r²SCAN run on Ga1 Ge3 N5 in Pna2_1 finished: net magnetic moment = 0.00 μB per atom
r²SCAN run on Al1 Fe1 Ge2 in Cmmm finished: net magnetic moment = 0.00 μB per atom
r2SCANh run on Ca2 Fe1 La1 Mn1 Nb2 O12 Sr1 in Cc finished: net magnetic moment = 0.00 μB per atom
r2SCAN+rVV10 run on Ag1 B1 Se2 in I-42d finished: net magnetic moment = 0.00 μB per atom
r2SCAN+rVV10 run on Bi1 Nb2 O7 in P6_3/mmc finished: net magnetic moment = 0.00 μB per atom
r2SCAN+rVV10 run on Ba1 Mg1 Se6 Sn2 in P2_1/c finished: net magnetic moment = 0.00 μB per atom
r2SCAN+rVV10 run on Sc3InSe4 in P4/mmm (remark: the magnetic order is undecided) finished: net magnetic moment = 0.00 μB per atom
r²SCAN run on Sc3HfH8 in Pm-3m finished: net magnetic moment = 0.00 μB per atom
r²SCAN run on Co3 Ni1 Sb4 in P-3m1 finished: net magnetic moment = 0.00 μB per atom
r²SCAN run on ordered Sr0.6Ca0.4O in P4/nmm finished: net magnetic moment = 0.00 μB per atom
r²SCAN run on Ge3 Rh3 Ta1 in Pm finished: net magnetic moment = 0.00 μB per atom
r2SCAN+rVV10 run on Sn3Sb2 in R-3m finished: net magnetic moment = 0.00 μB per atom
r2SCAN+rVV10 run on Bi1 Ge1 O7 Ru1 in P1 finished: net magnetic moment = 0.00 μB per atom
r²SCAN run on La3InO6 in R-3 finished: net magnetic moment = 0.00 μB per atom
r2SCAN+U run on LaCu3AlReTc2O12 in P-1 finished: net magnetic moment = 0.00 μB per atom
r2SCAN+rVV10 run on Mo1 O5 Se1 in P-1 finished: net magnetic moment = 0.00 μB per atom